DFT results

Ag2HgO2 (space group P43212) / HSE06 hybrid DFT / calculated E_g^dir 1.46 eV / density 8.61 g/cm3 / energy above the convex hull of competing phases 9 meV/atom